Calculated properties

lead tetrafluoride (space group I-43m) | HSE06+D3 (remark: doubtful: two programs disagree under rev-vdW-DF2) | calculated smallest direct gap: 2.583 eV
Mn2Co21B6 (space group Fm-3m) | LDA | density of states within about 0.4 eV of the Fermi energy: 1.334 states/eV per atom | degree of spin polarisation around E_F: -7.67 % | largest local magnetic moment (spin contribution): 1.917 μ_B
KAu2P (space group I-42d), (001) biaxial strain, ε_∥ = +1.5%, ε_⊥ = 0 | r²SCAN | orientationally averaged effective hole mass (harmonic average): 0.299 m0 | E_strain: 2.087 meV/atom | mean in-plane stress (negative in compression): 0.652 GPa
BeNa2GeS4 (space group I-4), at the lattice parameters of BeAg2GeS4 | HSE06+BSE | median of the optical transition energies: 6.888 eV
Fe5Pt3 (space group I-4m2), at 1.5 GPa | PBEsol+DMFT | long-time d-shell moment in the paramagnet (maximum over sites): 2.405 μ_B | instantaneous d-shell moment (maximum over sites): 2.697 μ_B
Ni2Co5Cu (space group Cmmm) | PBEsol | Hill-averaged shear modulus G_H: 110.4 GPa | VRH Young's modulus: 285.4 GPa | Poisson's ratio ν_H in the Hill approximation: 0.292 | longitudinal wave speed c_L in a polycrystal: 6.330 km s⁻¹ | polycrystalline shear wave velocity: 3.429 km s⁻¹ | Θ_D (elastic): 520.1 K
Cu2CdSiTe4 (space group Ama2) | PBEsol | calculated band-gap energy: 0.21 eV
ordered Ta0.5Nb0.5Mo (space group Pmmm), biaxially strained by -1% in the (010) plane | WC | density of states within about 0.2 eV of the Fermi energy: 0.664 states/eV per atom | mean carrier speed at the Fermi energy: 6.894 10⁵ m/s